| formula | system | functional | remark | result |
|---|---|---|---|---|
| 4H-SiC (space group P6₃mc) in which Al replaces 6.25% of the Si atoms (3.0×10²¹ cm⁻³) | periodic supercell, dopant charge state q = 0, h site next to 4 C, undoped r2SCAN cell parameters, site point group 3m, SOC not included | r2SCAN | not checked against measurements; another form is close in energy, and other methods may prefer it | Fermi-surface spectral weight of the unfolded band 67 %; fraction of the band's weight on aluminum at the Fermi surface 7.3 %; projection of the pristine host band onto the atom the dopant replaces, at the Fermi surface 1.7 % |
| 2H-MoSe2 (space group P63/mmc) with P replacing 1.56% of the Se atoms (5.0×10²⁰ cm⁻³) | non-SOC calculation, bulk layered phase, ordered array of charge-neutral dopants, undoped lattice constants from r2SCAN+rVV10 | TASK on r2SCAN+rVV10 geometries | not checked against measurements | Fermi-surface spectral weight of the unfolded band 57 %; fraction of the band's weight on phosphorus at the Fermi surface 9.7 %; projection of the pristine host band onto the atom the dopant replaces, at the Fermi surface 0.5 % |
| gallium-doped 4H-SiC (P6_3mc) with [Ga_Si] = 3.8×10²⁰ cm⁻³ (0.781% of that sublattice) | periodic supercell, dopant charge state q = 0, h site next to 4 C, undoped r2SCAN cell parameters, site point group 3m, SOC not included | r2SCAN | not checked against measurements; another form is close in energy, and other methods may prefer it | Fermi-surface spectral weight of the unfolded band 59 %; fraction of the band's weight on gallium at the Fermi surface 4.4 %; projection of the pristine host band onto the atom the dopant replaces, at the Fermi surface 0.2 % |
| InP (F-43m) with Ge on 3.12% of the P sites (6.1×10²⁰ cm⁻³) | periodic array of neutral dopants, at the undoped r2SCAN+rVV10 lattice, no spin-orbit coupling | TASK on r2SCAN geometries | not checked against measurements | Fermi-surface spectral weight of the unfolded band 69 %; fraction of the band's weight on germanium at the Fermi surface 13 %; projection of the pristine host band onto the atom the dopant replaces, at the Fermi surface 2.3 % |
| heavily hydrogen-doped ZnO (P63mc, 6.25% of the oxygen replaced, 2.6×10²¹ dopant atoms/cm³) | neutral dopants in a periodic supercell, lattice constants fixed at the undoped r2SCAN values, 3m site symmetry, without SOC | r2SCAN | not checked against measurements; another form is close in energy, and other methods may prefer it | Fermi-surface spectral weight of the unfolded band 59 %; fraction of the band's weight on hydrogen at the Fermi surface 2.1 %; projection of the pristine host band onto the atom the dopant replaces, at the Fermi surface 3.7 % |
| 4H-SiC (P63mc) with Ga on 2.78% of the Si sites (1.3×10²¹ cm⁻³) | periodic array of neutral dopants, site beside 4 C (hexagonal), at the undoped r2SCAN lattice, site symmetry 3m, no spin-orbit coupling | TASK on r2SCAN geometries | not checked against measurements; another form is close in energy, and other methods may prefer it | Fermi-surface spectral weight of the unfolded band 69 %; fraction of the band's weight on gallium at the Fermi surface 6.8 %; projection of the pristine host band onto the atom the dopant replaces, at the Fermi surface 0.7 % |
| SnO2 (P42/mnm) with As on 6.25% of the Sn sites (1.7×10²¹ cm⁻³) | periodic array of neutral dopants, at the undoped r2SCAN lattice, no spin-orbit coupling | r2SCAN | not checked against measurements | Fermi-surface spectral weight of the unfolded band 57 %; fraction of the band's weight on arsenic at the Fermi surface 19 %; projection of the pristine host band onto the atom the dopant replaces, at the Fermi surface 3.2 % |
| InP (F-43m) with Si on 6.25% of the P sites (1.2×10²¹ cm⁻³) | periodic array of neutral dopants, at the undoped r2SCAN+rVV10 lattice, no spin-orbit coupling | TASK on r2SCAN geometries | not checked against measurements | Fermi-surface spectral weight of the unfolded band 67 %; fraction of the band's weight on silicon at the Fermi surface 11 %; projection of the pristine host band onto the atom the dopant replaces, at the Fermi surface 4.6 % |
| ZnO (P63mc) with B on 6.25% of the Zn sites (2.6×10²¹ cm⁻³) | periodic array of neutral dopants, at the undoped r2SCAN lattice, no spin-orbit coupling | TASK on r2SCAN geometries | not checked against measurements | Fermi-surface spectral weight of the unfolded band 61 %; fraction of the band's weight on boron at the Fermi surface 3.1 %; projection of the pristine host band onto the atom the dopant replaces, at the Fermi surface 2.7 % |
| SiGe (F-43m) with In on 3.7% of the Si sites (8.7×10²⁰ cm⁻³) | ordered alloy, periodic array of neutral dopants, at the undoped r2SCAN lattice, no spin-orbit coupling | LAK on r2SCAN geometries | not checked against measurements | Fermi-surface spectral weight of the unfolded band 69 %; fraction of the band's weight on indium at the Fermi surface 11 %; projection of the pristine host band onto the atom the dopant replaces, at the Fermi surface 1.5 % |
| heavily magnesium-doped GaN (P63mc, 6.25% of the gallium replaced, 2.7×10²¹ dopant atoms/cm³) | without spin-orbit coupling, periodic arrangement of neutral dopant atoms, undoped bulk r2SCAN cell dimensions | r2SCAN | not checked against measurements | Fermi-surface spectral weight of the unfolded band 68 %; fraction of the band's weight on magnesium at the Fermi surface 1.9 %; projection of the pristine host band onto the atom the dopant replaces, at the Fermi surface 1.5 % |
| ZnO (P63mc) with Nb on 2.78% of the Zn sites (1.2×10²¹ cm⁻³) | periodic array of neutral dopants, at the undoped r2SCAN lattice, site symmetry m, no spin-orbit coupling | r2SCAN | not checked against measurements; another form is close in energy, and other methods may prefer it; dopant states pin the Fermi level, so the carrier count is an estimate | spectral weight of the unfolded conduction band at the level corresponding to one electron per dopant 74 %; Nb-derived fraction of the conduction band (CB) at the nominal Fermi level for one electron per impurity 17 %; contribution of the replaced host atom to the conduction band before doping, at the Fermi level for one electron per dopant 1.2 % |
| Si3Ge (space group P-4m2) with 12.5% of the Ge atoms replaced by In (1.5×10²¹ cm⁻³) | ordered alloy, periodically repeated neutral dopants, lattice constants fixed at the undoped r2SCAN values, no SOC | r2SCAN | not checked against measurements | Fermi-surface spectral weight of the unfolded band 66 %; fraction of the band's weight on indium at the Fermi surface 12 %; projection of the pristine host band onto the atom the dopant replaces, at the Fermi surface 4.2 % |
| InP (F-43m) with Ge on 3.7% of the P sites (7.3×10²⁰ cm⁻³) | periodic array of neutral dopants, at the undoped r2SCAN+rVV10 lattice, no spin-orbit coupling | r2SCAN | not checked against measurements | Fermi-surface spectral weight of the unfolded band 67 %; fraction of the band's weight on germanium at the Fermi surface 15 %; projection of the pristine host band onto the atom the dopant replaces, at the Fermi surface 2.7 % |
| heavily doped InP (F-43m) with 1.56% substitution of P by Si ([Si] = 3.1×10²⁰ cm⁻³) | ordered neutral dopants, r2SCAN+rVV10 lattice parameters of the pristine host, spin-orbit coupling neglected | LAK on r2SCAN geometries | not checked against measurements | Fermi-surface spectral weight of the unfolded band 69 %; fraction of the band's weight on silicon at the Fermi surface 7.7 %; projection of the pristine host band onto the atom the dopant replaces, at the Fermi surface 1.2 % |
| 2H-MoTe2 (space group P63/mmc) with As replacing 2.08% of the Te atoms (5.4×10²⁰ cm⁻³) | non-SOC calculation, bulk layered phase, ordered array of charge-neutral dopants, undoped lattice constants from r2SCAN+rVV10 | r2SCAN on r2SCAN+rVV10 geometries | not checked against measurements | Fermi-surface spectral weight of the unfolded band 52 %; fraction of the band's weight on arsenic at the Fermi surface 7.7 %; projection of the pristine host band onto the atom the dopant replaces, at the Fermi surface 0.6 % |
| 3C-SiC (F-43m) containing 3.0×10²¹ cm⁻³ of substitutional B_C (6.25% of the C sublattice) | without spin-orbit coupling, periodic arrangement of neutral dopant atoms, undoped bulk r2SCAN cell dimensions | LAK on r2SCAN geometries | not checked against measurements | Fermi-surface spectral weight of the unfolded band 57 %; fraction of the band's weight on boron at the Fermi surface 18 %; projection of the pristine host band onto the atom the dopant replaces, at the Fermi surface 4.5 % |
| heavily doped SiGe (F-43m) with 3.12% substitution of Si by Bi ([Bi] = 7.3×10²⁰ cm⁻³) | ordered alloy, periodically repeated neutral dopants, lattice constants fixed at the undoped r2SCAN values, no SOC | LAK on r2SCAN geometries | not checked against measurements; the band is ill-defined at some k-points | Fermi-surface spectral weight of the unfolded band 61 %; fraction of the band's weight on bismuth at the Fermi surface 8.3 %; projection of the pristine host band onto the atom the dopant replaces, at the Fermi surface 1.5 % |
| Fd-3m silicon host with thallium impurities at 3.12% occupancy of the Si site (1.5×10²¹ cm⁻³) | without spin-orbit coupling, periodic arrangement of neutral dopant atoms, undoped bulk r2SCAN cell dimensions | LAK on r2SCAN geometries | not checked against measurements | Fermi-surface spectral weight of the unfolded band 55 %; fraction of the band's weight on thallium at the Fermi surface 16 %; projection of the pristine host band onto the atom the dopant replaces, at the Fermi surface 3.1 % |
| heavily doped SiGe (F-43m) with 1.56% substitution of Si by Bi ([Bi] = 3.7×10²⁰ cm⁻³) | ordered alloy, periodically repeated neutral dopants, lattice constants fixed at the undoped r2SCAN values, no SOC | LAK on r2SCAN geometries | not checked against measurements | Fermi-surface spectral weight of the unfolded band 63 %; fraction of the band's weight on bismuth at the Fermi surface 9.0 %; projection of the pristine host band onto the atom the dopant replaces, at the Fermi surface 0.7 % |
| InGaZnO4 (R3m) containing 1.4×10²¹ cm⁻³ of W_Ga defects (11.1% of Ga sites) | crystalline, separate Ga and Zn layers, periodic dopants (q = 0, site sym. m), undoped r2SCAN cell, w/o SOC | TASK on r2SCAN geometries | not checked against measurements; another form is close in energy, and other methods may prefer it | Fermi-surface spectral weight of the unfolded band 73 %; fraction of the band's weight on tungsten at the Fermi surface 14 %; projection of the pristine host band onto the atom the dopant replaces, at the Fermi surface 2.1 % |
| 3C-SiC (F-43m) containing 1.5×10²¹ cm⁻³ of substitutional Bi_C (3.12% of the C sublattice) | without spin-orbit coupling, periodic arrangement of neutral dopant atoms, undoped bulk r2SCAN cell dimensions | HSE06 on r2SCAN geometries | not checked against measurements | Fermi-surface spectral weight of the unfolded band 69 %; fraction of the band's weight on bismuth at the Fermi surface 6.1 %; projection of the pristine host band onto the atom the dopant replaces, at the Fermi surface 0.9 % |
| SiGe (F-43m) with Bi on 3.12% of the Ge sites (7.3×10²⁰ cm⁻³) | ordered alloy, periodic array of neutral dopants, at the undoped r2SCAN lattice, no spin-orbit coupling | LAK on r2SCAN geometries | not checked against measurements | Fermi-surface spectral weight of the unfolded band 65 %; fraction of the band's weight on bismuth at the Fermi surface 9.2 %; projection of the pristine host band onto the atom the dopant replaces, at the Fermi surface 1.7 % |